Computed values

According to PBEsol, AlNb3O6 (P63/mcm) has a formation energy of -2.58 eV/atom.